DFT results

When rock-salt RbF (Fm-3m) is calculated with derived from r²SCAN and from the RPA on the volume (on PBEsol's orbitals), the RPA contraction is 0.5 %. We ran derived from r²SCAN and from the RPA on the volume (on PBEsol's orbitals) on ordered Cs0.5Rb0.5I (#123) and found that its RPA contraction is 4.4 %. When ordered Cs0.5Rb0.5Au (#225) is calculated with derived from r²SCAN and from the RPA on the volume (on PBEsol's orbitals), the RPA contraction is 3.6 %.